First-principles data

We ran LDA on Cd-doped tetragonal (P42/nmc) ZrO2 with Cd on 3.12% of cation sites and compensating vacancies on 1.56% of O sites (stress-free, one quasi-random Zr31CdO63 cell) (remark: not checked against measurements) and found that its min(apc, bpc, cpc) is 5.038 angstrom, its pseudocubic lattice parameter bpc, with apc ≤ bpc ≤ cpc is 5.038 angstrom and its max(apc, bpc, cpc) is 5.108 angstrom.
When interstitial Y in diamond cubic Si (charge +2, spin 1/2, about C3v symmetry, nucleus: Y with 10 Si at 2.55 to 2.87 Å, part of the defect and with the most spin) is calculated with DD-PBE0 on HSE06 geometries, the Voronoi atomic spin population ρ is 0.167 electrons.
We ran harmonic transition-state theory on RPBE//rev-vdW-DF2 on the process Mo(NH2)Cl(a) → Mo(HCl)(NH)(a) on a β-Mo2N(001) slab terminated by Mo/N (remark: the program warned about an electronic state) and found that its log₁₀ of the forward rate constant kf (s⁻¹) at 200 °C is -13.1, its log₁₀ of the forward rate constant kf (s⁻¹) at 300 °C is -8.3 and its log₁₀ of the forward rate constant kf (s⁻¹) at 400 °C is -4.9.
When the reaction SiCH3* + H* → CH4* + Si* on Ir(111) is calculated with harmonic transition-state theory on rev-vdW-DF2 (remark: this method missed its lab check on barriers), the log10 of the forward rate constant in s⁻¹ at 200 °C, per site at unit coverages is -9.6, the log10 of the forward rate constant in s⁻¹ at 300 °C, per site at unit coverages is -5.7, the log10 of the forward rate constant in s⁻¹ at 400 °C, per site at unit coverages is -2.9 and the log10 of the reverse rate constant in s⁻¹ at 300 °C, per site at unit coverages is 0.3.
When a Zn atom (bonded to 4 O; 3.71 Å from the defect) at an O vacancy (charge 0; the missing O was bonded to 4 Zn; nearest metals Zn at 1.4 Å, Zn at 1.7 Å, Zn at 2.1 Å, Zn at 2.5 Å and Zn at 3.6 Å) in a-In-Zn-O (cation ratio In:Zn = 1:5) is calculated with LAK on r2SCAN geometries (remark: such values missed their lab check; a learned potential made the glass), the QCC C_Q for Zn-67 is 18.4 MHz.
We ran HSE06 (relaxed in HSE06) on H at an interstitial site in amorphous In-Ga-Zn oxide (In:Ga:Zn = 1:4:1 at. ratio) (Fermi level at the conduction band minimum, against ½H2) (remark: a learned potential made the glass; not checked against measurements) and found that its formation energy spread (1σ) over sites at charge +1 is 0.27 eV and its standard deviation of E_form across sites for q = -1 (only the hydride included at q = -1) is 0.41 eV.
When Al(N(CH3)2)2Cl adsorbed on the Al-terminated Al3Ti(110) surface is calculated with RPBE//rev-vdW-DF2 (remark: the same calculation in rev-vdW-DF2 missed its lab check on binding energies), the Gibbs free energy change on adsorption (harmonic) at 200 °C and 10 Pa is 0.27 eV, the Gibbs free energy change on adsorption (harmonic) at 300 °C and 10 Pa is 0.59 eV and the Gibbs free energy change on adsorption (harmonic) at 400 °C and 10 Pa is 0.91 eV.
When CrB-type AlZr is calculated with HSE06 (remark: not checked against measurements), the AFS (sum of spin-up and spin-down) is 23.1 Å⁻², the ⟨vF⟩ is 6.38 ×10⁵ m/s and the density of states at the Fermi level is 0.469 states/(eV atom).
When an O atom (bonded to 1 In and 2 Ga; 2.76 Å from the defect) at an O vacancy holding two H (charge 0; as two H on metals; the missing O was bonded to 2 In and 1 Ga; nearest metals In at 2.0 Å, Ga at 2.0 Å, In at 2.9 Å, Ga at 3.6 Å and Ga at 3.9 Å) in glassy InGaZnO4 is calculated with r2SCAN (remark: such values missed their lab check; a learned potential made the glass; includes a lasting rearrangement of the glass), the ¹⁷O NMR quadrupolar coupling parameter C_Q is 4.87 MHz and the quadrupole asymmetry parameter η is 0.34.
When O_i in amorphous Ga2O3 (at a site where it rests at charge 0 as a peroxide ion, with O bonded to Ga at 1.93 Å, Ga at 1.95 Å, and O bonded to Ga at 1.93 Å) is calculated with r2SCAN (remark: a learned potential made the glass; not checked against measurements, and a related check on crystals missed; the RPA puts such levels lower in energy; one site in one model), the E_CBM - E(2-/0) is 1.04 eV.
When HCHO adsorbed on Al3Sc(111) exposing both Al and Sc atoms is calculated with detailed balance with unit sticking on optB88-vdW//rev-vdW-DF2 (remark: the same calculation in rev-vdW-DF2 missed its lab check on binding energies), the base-10 logarithm of the desorption rate constant in s⁻¹ at 200 °C is -5.9, the base-10 logarithm of the desorption rate constant in s⁻¹ at 300 °C is -1.9 and the base-10 logarithm of the desorption rate constant in s⁻¹ at 400 °C is 0.9.
When the gas-phase reaction Ru(MeCp)(dmpd) + H2 → Ru(dmpd)H + MeCpH (dmpd: 2,4-dimethylpentadienyl) is calculated with ωB97M(2)//PBE0-D3(BJ) (remark: not checked against measurements; the saddle lies below the separated products; oxidative addition wasn't searched), the one-step activation enthalpy at 298 K relative to the separated reactants is 200.4 kJ/mol.